First-principles data

Task: estimate the r²SCAN result for In3AlGa2P2As4 (C222) (remark: doubtful: it includes the strain energy of another functional's geometry).
Answer: mixing energy relative to In$_3$Ga$_3$P$_2$As$_4$ and In$_3$Al$_3$P$_2$As$_4$ in the P2 structure 4.135 meV per atom